First-principles data

(110) surface of molybdenum with a 2×1 superstructure of oxygen in threefold hollows at half-monolayer coverage, Si atom (bonded to 3 C and Cl) of intact adsorbed SiMe3Cl, adsorbate coverage of 0.89 per nm²
functional: r²SCAN ΔSCF on r²SCAN+rVV10 geometries
remark: its lab check passed, but had no case like this; at best metastable, as a reacted form is lower
Si 2p3/2 BE (vs. E<sub>F</sub>, one-point calibration to experiment): 101.42 eV

bare β-Si3N4(0001), surface Si atom (bonded to 3 N, and to C of the adsorbate; 0.2 Å below the adsorbate-free surface's top heavy atom; one of 3 alike) beside reacted GaMe3 (split into Ga (on N) and 3 × CH3 (on Si)), coverage 0.67 per nm²
functional: PBEsol ΔSCF on r²SCAN+rVV10 geometries
remark: its lab check passed, but had no case like this; the surface is metastable, as it has a lower form; other products may be lower
silicon 2p3/2 ionisation energy referred to the adsorbate-free surface's vacuum level after calibration against a single measured line: 106.92 eV
Si 2p3/2 chemical shift referenced to the substrate's own Si 2p3/2 line: 0.19 eV

(2×2)-O_fcc/Ir(111) at θ_O = 0.25, Si atom (in SiH; bonded to H, and to O and 2 Ir of the surface) of reacted SiH2 (split into SiH (on Ir and O) and H (on Ir)), adsorbate coverage of 0.98 per nm²
functional: r²SCAN ΔSCF on r²SCAN+rVV10 geometries
remark: its lab check passed, but had no case like this; other products may be lower
Si 2p3/2 BE (vs. E<sub>F</sub>, one-point calibration to experiment): 99.76 eV

pristine α-Al<sub>2</sub>O<sub>3</sub>(0001), Si atom (bonded to O and 3 C) of intact adsorbed SiMe3(OMe), adsorbate coverage of 0.73 per nm²
functional: PBEsol ΔSCF on r²SCAN+rVV10 geometries
remark: its lab check passed, but had no case like this; at best metastable, as a reacted form is lower
silicon 2p3/2 ionisation energy referred to the adsorbate-free surface's vacuum level after calibration against a single measured line: 106.73 eV

Si-terminated bare CoSi<sub>2</sub>(111) surface (outermost trilayer Si-Co-Si), surface Si atom (bonded to 3 Co and 3 Si, and to O of the adsorbate; 0.1 Å above the adsorbate-free surface's top heavy atom; one of 2 alike) beside intact adsorbed O2, adsorbate coverage of 0.91 per nm²
functional: PBEsol ΔSCF on r²SCAN+rVV10 geometries
remark: its lab check passed, but had no case like this; at best metastable, as a reacted form is lower; a bond of the surface opens
Si 2p3/2 BE (vs. E<sub>F</sub>, one-point calibration to experiment): 99.52 eV
Si 2p3/2 chemical shift referenced to the substrate's own Si 2p3/2 line: -0.06 eV

Si(100)-(2×1), with one NH2 and one H on each dimer, and every NH2 on the same side of the row, surface Si atom (bonded to 3 Si, and to Cl of the adsorbate; 1.8 Å below the adsorbate-free surface's top heavy atom) beside reacted Cl2 (split into Cl (on Si) and Cl (with no bond to the surface)), coverage 0.85 per nm²
functional: r²SCAN ΔSCF on r²SCAN+rVV10 geometries
remark: other products may be lower
silicon 2p3/2 ionisation energy referred to the adsorbate-free surface's vacuum level after calibration against a single measured line: 104.11 eV
Si 2p3/2 chemical shift referenced to the substrate's own Si 2p3/2 line: 0.86 eV
initial-state part of BE(Si 2p3/2) − BE(substrate Si 2p3/2): 0.66 eV
final-state (screening) contribution to the Si 2p3/2 binding energy shift from the substrate line: 0.20 eV

(101) surface of α-cristobalite SiO<sub>2</sub> with a single-silanol density of 4.9 nm⁻², Si atom (in a molecule with no bond to the surface; bonded to N and 3 C) of intact adsorbed trimethyl(pyrrolidino)silane, adsorbate coverage of 0.61 per nm²
functional: r²SCAN ΔSCF on r²SCAN+rVV10 geometries
remark: its lab check passed, but had no case like this
silicon 2p3/2 ionisation energy referred to the adsorbate-free surface's vacuum level after calibration against a single measured line: 106.05 eV
Si 2p3/2 chemical shift referenced to the substrate's own Si 2p3/2 line: -2.60 eV
initial-state part of BE(Si 2p3/2) − BE(substrate Si 2p3/2): -2.10 eV
final-state (screening) contribution to the Si 2p3/2 binding energy shift from the substrate line: -0.50 eV

clean (110) surface of RuAl, Si atom (bonded to 2 C and 2 Cl) of intact adsorbed SiMe2Cl2, adsorbate coverage of 1.00 per nm²
functional: r²SCAN ΔSCF on r²SCAN+rVV10 geometries
remark: its lab check passed, but had no case like this; at best metastable, as a reacted form is lower
Si 2p3/2 BE (vs. E<sub>F</sub>, one-point calibration to experiment): 102.39 eV

bare NiSi(010), in the setting Pnma, whose b is the shortest axis, surface Si atom (bonded to 4 Ni and Si, and to I of the adsorbate; level with the adsorbate-free surface's top heavy atom; one of 2 alike) beside reacted SiI4 (split into I2Si (on Ni and Si) and 2 × I (on Ni and Si)), coverage 0.89 per nm²
functional: RPBE ΔSCF on r²SCAN+rVV10 geometries
remark: its lab check passed, but had no case like this; the thin slab distorts; the surface is metastable, as it has a lower form; other products may be lower
Si 2p3/2 BE (vs. E<sub>F</sub>, one-point calibration to experiment): 99.70 eV
Si 2p3/2 chemical shift referenced to the substrate's own Si 2p3/2 line: 0.02 eV

pristine C54 TiSi<sub>2</sub>(001), Si atom (bonded to 3 H and N, and to Si and Ti of the surface) of intact adsorbed trisilylamine, adsorbate coverage of 0.64 per nm²
functional: r²SCAN ΔSCF on r²SCAN+rVV10 geometries
remark: its lab check passed, but had no case like this; the thin slab distorts; the surface is metastable, as it has a lower form; at best metastable, as a reacted form is lower; a bond of the surface opens
Si 2p3/2 BE (vs. E<sub>F</sub>, one-point calibration to experiment): 100.60 eV
Si 2p3/2 chemical shift referenced to the substrate's own Si 2p3/2 line: 1.62 eV
initial-state part of BE(Si 2p3/2) − BE(substrate Si 2p3/2): 1.02 eV
final-state (screening) contribution to the Si 2p3/2 binding energy shift from the substrate line: 0.60 eV

bare Ru(0001), Si atom (bonded to H and 3 N) of intact adsorbed SiH(NMe2)3, coverage 0.99 per nm²
functional: RPBE ΔSCF on r²SCAN+rVV10 geometries
remark: its lab check passed, but had no case like this; at best metastable, as a reacted form is lower
Si 2p3/2 BE (vs. E<sub>F</sub>, one-point calibration to experiment): 102.08 eV